DFT results

neutral Zn atom interacting with a neutral Sn atom in vacuum, minimum-energy electronic state among those found / scalar-relativistic r2SCAN / E(HOMO) at a distance of 2.2 Å: -4.73 eV / E(HOMO) at a distance of 2.4 Å: -4.57 eV
amorphous SiO2 with 4.1 Si-CH3 per nm², etch step (*O)3Si(CH3) + HF(g) + H2O(g) → (*O)3SiF + CH4(g) + H2O(g) (HF replacing CH3, with H2O as the proton's relay), four-coordinate silicon site, initial bond distances 1.62, 1.64 and 1.67 Å to oxygen and 1.85 Å to carbon, 1.45 nm² cell / r2SCAN+rVV10 (remark: not checked against measurements; one patch of a glass that a learned potential made; one site of one small amorphous model) / initial-state coadsorption energy E_coads for both molecules (negative values indicate binding): -1.03 eV
amorphous oxide with a metal composition of In:Ga:Zn = 4:2:3, O atom (bonded to 1 In and 3 Zn at 1.93 to 2.14 Å), quenched sample no. 6, free of defects / r2SCAN with semicore states (remark: such values missed their lab check; a learned potential made the glass) / ¹⁷O NMR quadrupolar coupling parameter C_Q: -1.73 MHz
an O vacancy near the interface of monoclinic HfO2(001) on amorphous SiO2, 6.0 Å into the amorphous SiO2 from interface 1, total charge 0, reaction: Si-Si + H2 → Si-H + H-Si / r2SCAN + transition-state theory with a kT/h prefactor (remark: one path at one site in one model; an end point may not be fully relaxed; the path dips below its start; the reactants have a lower arrangement; not checked against measurements) / log10 of the ZPE-corrected forward rate constant in s⁻¹ at 125 °C: -18.1 / log10 of the ZPE-corrected forward rate constant in s⁻¹ at 400 °C: -5.2
(110) 180° domain wall in tetragonal BaTiO3, at -1% biaxial strain perpendicular to the polar axis / LDA on r2SCAN+rVV10 geometries (remark: not checked against measurements) / domain-wall energy: 19.7 mJ/m²
gas-phase reaction Pd(hfac)2 → Pd(hfac) + hfac, hfac: hexafluoroacetylacetonato / ωB97M(2)//PBE0-D3(BJ) (remark: not checked against measurements; the functionals disagree widely) / enthalpy of bond dissociation at 298 K: 360.3 kJ mol⁻¹
HfO2(-111) (monoclinic, hydroxylated, terminal OH 2.3/nm², bridging OH 2.3/nm²), band of the scissor of CH2 bonded to C and Zn (one mode per cell) at the reacting site after the step O-H* + ZnEt2 → O-ZnEt* + C2H6, in-plane cell area of 1.3 nm² / DFT-PBEsol (remark: not checked against measurements; the product may have lower forms) / out-of-plane IR intensity per cell: 2.1 km/mol
MoF6/SiH4 thermal ALD of MoSi2 (MoF6 dosed first) on Si-terminated t-MoSi2(112) (t = tetragonal), doses: 10 Pa for 2 s then 100 Pa for 10 s, with 5 s purges / a mean-field microkinetic model on r2SCAN+rVV10//rev-vdW-DF2 (worse than guessing on published processes) (remark: this model missed its lab check; some by-products' volatility is assumed; saturation is unsure, as dense layers rebuild the surface; self-limited growth, off the film's composition; the amount may depend on the film's assumed reach) / net Mo GPC at 300 °C: 2.0 atoms/nm² / net Si GPC at 300 °C: 2.4 atoms/nm²